Calculated properties

Q: What does r2SCAN+U give for triclinic O₁₀UV₃ (space group P1̄, no. 2)?
A: The avg. Bader vol. (U) is 14.3 Å3, the avg. Bader vol. (V) is 6.7 Å3 and the avg. Bader vol. (O) is 13.6 Å3.

Task: estimate the r2SCAN result for LaPd4Zn6 (space group P-6m2).
Answer: V_zz(La) -8.41 ×10²¹ V/m², EFG asymmetry (La) 0.00, magnitude of the La quadrupole coupling constant 41.9 MHz and highest pure quadrupole resonance frequency of lanthanum 8.98 MHz

Task: estimate the r2SCAN result for hexagonal Ru₅Si₃ (space group P6₃/mcm, no. 193).
Answer: bulk modulus B_0 255 GPa

Q: What does r2SCAN give for hexagonal BCePt₂ (space group P6₂22, no. 180)?
A: The magnitude of the spin contribution to the cerium magnetic moment in the presence of SOC is 0.89 Bohr magnetons and the total spin magnetization with SOC is 0.96 μB per formula unit.

Task: estimate the r2SCAN result for tetragonal Ce₃Cr₂N₆ (space group I4/mmm, no. 139).
Answer: cerium 5d occupation number per atom 1.6, occupied Ce 5d band centre relative to E_F -3.71 eV, cerium 4f occupation number per atom 1.0, occupied Ce 4f band centre relative to E_F -1.54 eV, chromium 3d occupation number per atom 4.3 and occupied Cr 3d band centre relative to E_F -3.12 eV

Task: estimate the r2SCAN+rVV10 result for triclinic C₅H₈LiNO₄ (space group P1, no. 1).
Answer: ΔE_hull 85 meV/atom, E_coh per atom 4.69 eV atom⁻¹ and theoretical density 1.66 g/cm^3

Task: estimate the r2SCAN result for orthorhombic Ir₃La₃Si₇ (space group Amm2, no. 38).
Answer: unscreened plasma energy of the conduction electrons 3.46 eV, lowest of the three principal unscreened plasma energies 1.86 eV, energy of the lowest plasmon mode 15.94 eV, plasmonic quality factor −ε_1/ε_2 at 633 nm 0.14, total solar absorptance of an opaque surface 43 % and fraction of daylight transmitted by a 10-nm-thick film 29 %

Task: estimate the r2SCAN+rVV10 result for monoclinic EuI₄Yb (space group P2/m, no. 10).
Answer: energy separation between the spin-up and spin-down valence band maxima 0.01 eV and energy separation between the spin-up and spin-down conduction band minima 0.30 eV

Task: estimate the r2SCAN result for monoclinic Al₂La₃Pt₄ (space group C2/m, no. 12).
Answer: aluminum 3p occupation number per atom 2.0 and occupied Al 3p band centre relative to E_F -3.25 eV

Task: estimate the r2SCAN+rVV10 result for CsRbHI3 (space group Cmcm).
Answer: atomic volume 46.4 Å^3/atom

Task: estimate the r2SCAN+rVV10 shifted to the HSE06 gap result for triclinic C₁₂H₁₆N₂NiO₈ (space group P1̄, no. 2).
Answer: refractive index n at 7° from [010] (λ = 589 nm) 1.53, principal refractive index at 589 nm (29° from a) 1.84 and refractive index (589 nm, 41° from c) 1.89

Q: What does r2SCAN give for orthorhombic Ca₆Cu₂Mg (space group Immm, no. 71)?
A: The avg. Bader vol. (Ca) is 20.6 Å3, the avg. Bader vol. (Mg) is 62.5 Å3 and the avg. Bader vol. (Cu) is 47.2 Å3.

Task: estimate the HSE06 result for orthorhombic LaLi₂N₄Tc (space group Pmn2₁, no. 31).
Answer: computed minimum direct band gap 2.94 eV and computed electronic band gap E_g with SOC included 2.85 eV

Q: What does r2SCAN+rVV10 give for triclinic C₂₀H₂₈N₆O₆ (space group P1̄, no. 2)?
A: The linear pressure coefficient of E_g is -103 meV/GPa, the computed band gap volume deformation potential is 1.33 eV, the computed hydrostatic deformation potential of the lowest direct gap (dE/d ln V) is 1.02 eV and the hydrostatic bulk modulus is 12.9 GPa.

Task: estimate the r2SCAN result for monoclinic IrP₂S₇Tl (space group C2, no. 5).
Answer: effective mass of electrons at an angle of 4° to the crystallographic a axis 1.1 m_0, electron effective mass along the b axis 1.4 m_0 and conduction-band effective mass at 4° from the normal to the (001) plane 2.2 m_0

Task: estimate the r2SCAN+rVV10 result for C16H8F4N2 (space group C2/c).
Answer: conduction-band density-of-states effective mass 6.7 m_0, conduction band effective density of states N_c at 300 K 4.4e+20 cm⁻³, energy distance from the lowest conduction band to the next 0.00 eV, hole eff. mass 14 m_0, valence band DOS mass 15 m_0 and effective density of states for holes at T = 300 K 1.4e+21 cm⁻³